Computed values

Crystal	Space group	Theory	Result
AuCsSSe2	C2/c, #15	r²SCAN+rVV10	principal EFG component Vzz at the Cs site 3.57 ×10²¹ V/m²; EFG asymmetry parameter η at the Cs site 0.04; abs(CQ) for Cs 0.296 MHz; highest ν_NQR(Cs) 0.063 MHz; principal EFG component Vzz at the Se site 51.9 ×10²¹ V/m²; EFG asymmetry parameter η at the Se site 0.69
La2IrSn8	P4/mmm	r2SCAN meta-GGA	principal EFG component Vzz at the La site 1.96 ×10²¹ V/m²; EFG asymmetry parameter η at the La site 0.00; abs(CQ) for La 9.78 MHz; highest ν_NQR(La) 2.10 MHz
Zr-Zn-Ga compound Zr2ZnGa	P21/m, #11	r2SCAN meta-GGA	principal EFG component Vzz at the Zn site 5.29 ×10²¹ V/m²; EFG asymmetry parameter η at the Zn site 0.29; abs(CQ) for Zn 15.6 MHz; highest ν_NQR(Zn) 4.61 MHz; principal EFG component Vzz at the Ga site 4.24 ×10²¹ V/m²; EFG asymmetry parameter η at the Ga site 0.35
lithium cerium yttrium sulfide (Li4CeY3S8)	R-3m, #166	r2SCAN meta-GGA	principal EFG component Vzz at the Y site 1.37 ×10²¹ V/m²; EFG asymmetry parameter η at the Y site 0.30
CoTiWO6	P-31c	r²SCAN+U	principal EFG component Vzz at the Co site 8.17 ×10²¹ V/m²; EFG asymmetry parameter η at the Co site 0.00; abs(CQ) for Co 83.0 MHz; highest ν_NQR(Co) 17.8 MHz; principal EFG component Vzz at the Ti site 1.31 ×10²¹ V/m²; EFG asymmetry parameter η at the Ti site 0.00
AgHfKS2Se	P21/m, #11	r2SCAN meta-GGA	principal EFG component Vzz at the K site -0.90 ×10²¹ V/m²; EFG asymmetry parameter η at the K site 0.83; abs(CQ) for K 1.31 MHz; highest ν_NQR(K) 0.725 MHz; principal EFG component Vzz at the Ag site -1.20 ×10²¹ V/m²; EFG asymmetry parameter η at the Ag site 0.15
HgCdSe2	Pmn21	r²SCAN+rVV10	principal EFG component Vzz at the Cd site 0.42 ×10²¹ V/m²; EFG asymmetry parameter η at the Cd site 0.57
La5Fe2Bi	Fmmm	r2SCAN meta-GGA	principal EFG component Vzz at the Bi site 6.52 ×10²¹ V/m²; EFG asymmetry parameter η at the Bi site 0.80; abs(CQ) for Bi 66.5 MHz; highest ν_NQR(Bi) 10.5 MHz
Sr-Sn-Bi compound Sr2SnBi4	I4/mmm, #139	r²SCAN+rVV10	principal EFG component Vzz at the Sr site 2.79 ×10²¹ V/m²; EFG asymmetry parameter η at the Sr site 0.15; abs(CQ) for Sr 20.6 MHz; highest ν_NQR(Sr) 3.42 MHz; principal EFG component Vzz at the Sn site 19.0 ×10²¹ V/m²; EFG asymmetry parameter η at the Sn site 0.00
gadolinium bismuth tin oxide (Gd3BiSn4O14)	R-3m, #166	r2SCAN meta-GGA	principal EFG component Vzz at the Gd site -19.5 ×10²¹ V/m²; EFG asymmetry parameter η at the Gd site 0.09; abs(CQ) for Gd 599 MHz; highest ν_NQR(Gd) 300 MHz; principal EFG component Vzz at the Bi site -20.8 ×10²¹ V/m²; EFG asymmetry parameter η at the Bi site 0.00
Hf-Ti compound HfTi2	P6/mmm, #191	r2SCAN meta-GGA	principal EFG component Vzz at the Hf site 3.58 ×10²¹ V/m²; EFG asymmetry parameter η at the Hf site 0.00; abs(CQ) for Hf 292 MHz; highest ν_NQR(Hf) 62.5 MHz; principal EFG component Vzz at the Ti site 0.18 ×10²¹ V/m²; EFG asymmetry parameter η at the Ti site 0.00
Hf-Fe-Co compound Hf2Fe3Co	R-3m, #166	r2SCAN meta-GGA	principal EFG component Vzz at the Co site -4.30 ×10²¹ V/m²; EFG asymmetry parameter η at the Co site 0.00; abs(CQ) for Co 43.7 MHz; highest ν_NQR(Co) 9.37 MHz